Computed values

[rev-vdW-DF2] Sc7Si2Te2 (Imm2, #44), Br at the Te position (7-fold site), 1 in 6: D(E) averaged from about 0.4 eV below to about 0.4 eV above EF = 1.029 states/eV per atom
[r²SCAN] AlRu3Ta2 (P4/mmm, #123): cell parameter a = 3.113 Å, unit-cell edge length c = 9.231 Å, density = 12.84 g/cm3, average nearest-neighbor distance ⟨dNN⟩ = 2.675 Å, shortest interatomic distance d_min = 2.655 Å
[r²SCAN] AgScBaS2Se (Cmcm, #63), Cd at the Ag position, 1 in 6: cell parameter a = 4.060 Å, b = 13.94 Å, unit-cell edge length c = 10.28 Å, average distance from the impurity site to the 4 nearest atoms = 2.510 Å, lattice volume change on a per-atom basis = 0.869 %
[r2SCAN+D3(BJ)-ATM] TiScLa2O6 (P2_1/c, #14), (010) facet, 11.3 Å film (remark: doubtful: it includes the strain energy of another functional's geometry): E_surf = 1.38 J/m2
[HSE06+D3(BJ)] MoLa4SeS2Te8 (Cm, #8): spin polarization near EF = -19.32 %, maximum local spin moment = 1.062 μB
[LDA] ZrHf4SSe9 (Cm, #8): calculated band gap = 0.37 eV
[AM05] Ni4PtPdB2 (Amm2, #38): D(E) averaged from about 0.4 eV below to about 0.4 eV above EF = 0.747 states/eV per atom
[HSE12+SOC] AgPtY (P2_1/m, #11): D(E) averaged from about 0.4 eV below to about 0.4 eV above EF = 0.358 states/eV per atom
[EAM (force field)] Ti4Mo3 (Cm), (010) surface, 7.9 Å film: E_surf = 1.91 J/m2
[r2SCAN+SOC] Ga4Pd3PtSr2 (P-4m2, #115), Pb at the Ga position (site 1 of 3), 1 in 16 (remark: doubtful: it includes the strain energy of another functional's geometry): substitution energy = 0.67 eV
[GGA-PBEsol] Sn2NiCu5 (Pmm2, #25): D(E) averaged from about 0.4 eV below to about 0.4 eV above EF = 0.347 states/eV per atom, Cu3Sn–Ni3Sn mixing energy (Pmmn endmembers as reference) = 0.712 meV/atom
[r²SCAN] V2GaC (P63/mmc), Al substituting for V, 1 in 16: D(E) averaged from about 0.4 eV below to about 0.4 eV above EF = 0.531 states/eV per atom
[GGA-PBEsol] LaPt3B (P4mm), Au substituting for Pt (9-fold site), 8.33% Au: D(E) averaged from about 0.4 eV below to about 0.4 eV above EF = 0.338 states/eV per atom
[GGA-PBEsol] A15 IrMo3, Pb at the Ir position, 25% Pb: D(E) averaged from about 0.4 eV below to about 0.4 eV above EF = 0.893 states/eV per atom
[HSE] CuAg2 (P4/nmm, #129), (001) facet, 11.1 Å film (remark: doubtful: it includes the strain energy of another functional's geometry): E_surf = 0.83 J/m2
[r2SCAN+D3(BJ)-ATM] VMg5O6 (C2/m, #12), (010) facet, 4.5 Å film (remark: doubtful): E_vac − EF = 2.97 eV
[BEEF-vdW] NbRu2NiAl2 (Amm2): D(E) averaged from about 0.4 eV below to about 0.4 eV above EF = 0.581 states/eV per atom
[DD-RSH-CAM] hexagonal CdSe: calculated largest gap near EF = 1.997 eV, calculated E_LUMO − E_HOMO = 1.997 eV [measured: band gap 1.8 eV (0 K)]
[SCAN] Y3Au2Al7 (R-3m), Li substituting for Au, 16.7% Li: D(E) averaged from about 0.4 eV below to about 0.4 eV above EF = 0.347 states/eV per atom
[r²SCAN] CoCuAl (P3m1), neutral Co vacancy, 27-atom cell: average outward relaxation of the first-neighbor shell around the defect = 0.005 Å, maximum host-atom displacement = 0.079 Å
[HSE] ScLuY2O6 (P-6m2, #187), (11-20) facet, 7.2 Å film: electron affinity χ = 1.43 eV
[r²SCAN] SnRh2 (Pnma, #62): enthalpy of formation = -0.37 eV/atom
[rVV10] Hf2TaSe6 (R-3), sheet, 3 layers: cleavage energy Ecl = 0.45 J/m2
[HSE06+D3] InSbSe3 (P3m1, #156), 2D slab, 1 layer: cleavage energy Ecl = 0.23 J/m2